First-principles data

At the MS-B86bl level, triclinic Ca2LaRuO6 (P-1) (remark: not the ground state) shows an electron effective mass of 1.04 electron masses.
According to DFT-r2SCAN, MgHg3S4 (I-42m) (remark: doubtful) has a mean lattice thermal conductivity at 300 K of 0.730 W/(m K), a lattice thermal conductivity across the c axis at 300 K of 0.749 W/(m K), a lattice thermal conductivity along the c axis at 300 K of 0.691 W/(m K) and a mean lattice thermal conductivity at 300 K with a single isotope of each element of 0.733 W/(m K).